## monoclinic C7H11N3O4 in P2_1
r2SCAN+rVV10 shifted to the HSE06 gap results
index of refraction at 30° to the a-axis for a wavelength of 589 nm: 1.54
refractive index (589 nm, 32° from c): 1.65
nb(589 nm): 1.73

## monoclinic PtGeSe4 in C2/m
r2SCAN+rVV10 shifted to the HSE06 gap results
index of refraction at 12° to the a-axis for a wavelength of 589 nm: 3.96
nb(589 nm): 4.66
refractive index (589 nm, 22° from c): 4.97

## NaMnF4 in P21/c
r2SCAN+U shifted to the HSE06 gap results
refractive index at 589 nm for light polarized nearly perpendicular to the ab plane: 1.51
nb(589 nm): 1.53
index of refraction at 10° to the a-axis for a wavelength of 589 nm: 1.56

## BaBiBS4 in C2/m
r2SCAN shifted to the HSE06 gap + spin-orbit coupling results
index of refraction at 30° to the a-axis for a wavelength of 589 nm: 2.40
refractive index (589 nm, 19° from c): 2.71
nb(589 nm): 3.10